[HSE06 hybrid DFT] 3C-SiC (F-43m), Pt on Si's site, 3C polytype, charge -1, spin 3/2, about Td symmetry, nucleus: C with 3 Si at 1.85 Å and 1 Pt at 2.07 Å, 2.07 Å from the atom with the most spin, mean of 4 alike: smallest-magnitude principal component of the carbon-13 HFC tensor = 1.41 MHz, ¹³C hyperfine tensor eigenvalue with the second-largest absolute value = 1.41 MHz, largest-magnitude principal component of the carbon-13 HFC tensor = 20.6 MHz, core contribution to A_iso(¹³C) = -9.18 MHz